DFT results

We ran PBE on AlGa₂P₃ (space group P3̄m1, No. 164) and found that its formation energy from the elements is -0.11 eV/atom.
We ran r²SCAN on Li₂K₂AsBr (space group R3m, No. 160) (at 1 GPa) and found that its V/N is 31.5 Å3/atom.
When TiNbGe2Si2 (space group F222) (-2% uniaxial strain along [010]) is calculated with PBEsol, the maximum first-shell Ge–neighbour separation r_max is 2.833 Å and the average strain perpendicular to the loading direction is 0.197 %.
When AuCuAg (space group I4mm, No. 107) (at 16 GPa) is calculated with r²SCAN, the average DOS within approximately ±0.2 eV of the Fermi level is 0.252 states/eV per atom and the average vF is 11.14 10⁵ m/s.
We ran PBE on MnW (space group R3̄m, No. 166) (remark: not the ground state) and found that its net spin moment is 0.75 μB/atom.
When CuCrNI (space group R3m) (at 4 GPa) is calculated with r2SCAN+rVV10 (remark: not the ground state), the net spin moment is 0.79 μB/atom.
We ran GFN1-xTB (tight binding) on GeSi₇ (space group Pm, No. 6) (on the lattice of PbSi7) and found that its ΘD (elastic) is 460.6 K.
When SnCd₂SiO₆ (space group R3, No. 146) (-2.4% biaxial strain in the (10-10) plane) is calculated with PBEsol, the c-axis length is 14.45 Å, the D_calc is 6.836 g cm⁻³, the average nearest-neighbor distance is 1.904 Å, the shortest bond length from O to its first coordination sphere is 1.776 Å, the maximum first-shell O–neighbour separation r_max is 2.184 Å and the perpendicular strain ε⊥ along the (101̄0) normal is 2.094 %.